First-principles data

When LaYTa2O8 (space group P2) (+3% shear strain between [010] and [100]) is calculated with DFT-PBE, the hole mass (harmonic mean over directions) is 2.362 m_e, the energy relative to the unstrained cell is 2.139 meV/atom and the shear stress is 1.702 GPa.

We ran rSCAN on trigonal Zr₂TiS₃Se₃ (space group P3m1, no. 156) (remark: doubtful: the gap is so narrow that the bands may be inverted) and found that its hole mass (harmonic mean over directions) is 0.495 m_e.

We ran DFT-PBEsol on cubic ordered Mg₀.₅Zn₀.₅Sc₂O₄ (space group F-43m, no. 216) (using the MgZnGa₄O₈ cell parameters) and found that its hole mass (harmonic mean over directions) is 1.102 m_e.

When cubic Rb₂KInF₆ is calculated with DFT-PBEsol, the hole mass (harmonic mean over directions) is 2.104 m_e.

We ran DFT-PBE on Cs4ZnCl6 (space group Im-3m) and found that its hole mass (harmonic mean over directions) is 3.110 m_e, its shear modulus (Hill average) is 6.28 GPa, its Young's modulus (Hill average) is 15.63 GPa, its elastic constant C11 is 16.51 GPa and its elastic constant C12 is 7.10 GPa.

When rhombohedral Mg₂BVO₆ (space group R3, no. 146) (under uniaxial strain of -1.5% in the [11-20] direction) is calculated with DFT-PBEsol, the hole mass (harmonic mean over directions) is 2.262 m_e, the energy relative to the unstrained cell is 1.724 meV/atom and the uniaxial stress, positive in tension is -3.782 GPa.

We ran DFT-PBE on monoclinic ordered Zn₀.₅Cd₀.₅Sn₂O₃ (space group Cm, no. 8) (remark: doubtful) and found that its hole mass (harmonic mean over directions) is 1.935 m_e.

When TiGe2O6 (space group C2) (-1% biaxial strain in the (010) plane) is calculated with DFT-PBE (remark: doubtful), the hole mass (harmonic mean over directions) is 4.558 m_e.

We ran PBE+D3 on monoclinic SnCO₄ (space group P2₁, no. 4) (remark: doubtful) and found that its hole mass (harmonic mean over directions) is 4.061 m_e.

When Al2S3 (space group Cc) (on the lattice of Ga2S3) is calculated with PBE+D3(BJ), the hole mass (harmonic mean over directions) is 1.448 m_e.

When monoclinic Li₂SO₃ (space group Cc, no. 9) is calculated with DFT (LDA) (remark: doubtful), the hole mass (harmonic mean over directions) is 2.024 m_e.

We ran RPBE on Mg2SnGeO6 (space group R3) and found that its hole mass (harmonic mean over directions) is 2.320 m_e.

When monoclinic ordered WS₁.₂₅Se₀.₇₅ (space group Pm, no. 6) ((001)-plane biaxial strain: -1%) is calculated with GFN1-xTB (tight binding), the hole mass (harmonic mean over directions) is 1.141 m_e, the energy relative to the unstrained cell is 2.502 meV/atom and the mean in-plane stress, positive in tension is -2.320 GPa.

When In2AlGaO6 (space group R-3) (at 15 GPa) is calculated with rev-vdW-DF2, the hole mass (harmonic mean over directions) is 1.416 m_e.

Experimentally, unstrained GaAs (zinc blende, F-43m) has a hole mass of 0.5 m_e. When GaAs (space group F-43m) (on the lattice of GaP) is calculated with DFT-PBE, the hole mass (harmonic mean over directions) is 0.132 m_e.

When KMgSb (space group P4/nmm) is calculated with DFT-PBEsol (remark: doubtful), the hole mass (harmonic mean over directions) is 0.512 m_e.